Computed values

PBEsol+SOC gives Rb2CuNiCl6 in P-3m1 a maximum local spin moment of 1.445 μ_B and a magnitude of the largest atomic orbital magnetic moment of 0.147 μ_B.
HSE predicts that HfZr2Co9 in R-3m (remark: doubtful: it includes the strain energy of another functional's geometry) has a heat of formation of 0.38 eV atom⁻¹.
r2SCAN+D3(BJ)-ATM predicts that C2MgN2Se2 in P21/c has a volume of 19.6 Å³/atom.
HSE predicts that Cd3GeS3Te in Amm2 (on the lattice of Cd3SnS3Te) has a calculated energy gap of 0.60 eV.
GGA-PBEsol gives NbRu5PtAl5 in I-4m2 a bulk modulus B_0 of 228 GPa.
HSE predicts that MgGa2SnO6 in R3 has a calculated energy gap of 4.26 eV.
PBEsol+DMFT gives YTi2As3 in I4/mmm a largest lasting magnetic moment of any d shell in the paramagnetic regime of 0.279 μ_B, a max. instantaneous d moment of 1.617 μ_B and a ratio of the quasiparticle effective mass to the band mass of 1.275.
HSE06+D3 gives La2GeBr2 in R-3m a calculated energy gap of 0.79 eV.
HSE12s+SOC predicts that IrNiCu2 in C2/m (ε_biax = +1% in the (100) plane) has a calculated energy gap of 0.00 eV.
HSE06+BSE gives C4F6 in R-3m (at 4.5 GPa) an E_b (lowest direct exciton) of 4.557 eV, a first bright exciton energy E_X of 6.147 eV and a refractive index at λ = 589 nm from the Bethe–Salpeter equation of 1.554.
PET-OMAD-S (machine-learned potential) gives GeIn2Te4 in I-4m2 a volume of 29.5 Å³/atom.
AM05 predicts that BaMoSe3 in P6_3/mmc (under an applied pressure of 4 GPa) has a density of electronic states g(E) within roughly 0.2 eV on either side of the Fermi level of 0.458 states/eV per atom, a spin polarization near the Fermi level of 57.15 % and a maximum local spin moment of 1.084 μ_B.
DFT-LDA gives WFeNi6 in P4/mmm (under an applied pressure of 5 GPa) a net spin moment of 0.55 μB/atom.
HSE predicts that Ag2AlInS2Te2 in C2 has a mean distance between the indium site and the 4 closest atoms of 2.640 Å.
MACE-MPA-0 (machine-learned potential) gives PbZn4S3Te2 in I4/mmm a volume of 23.0 Å³/atom.
vdW-DF-cx predicts that WNb in Cmme has a density of electronic states g(E) within roughly 0.2 eV on either side of the Fermi level of 0.634 states/eV per atom and an average Fermi velocity of 6.360 10⁵ m/s.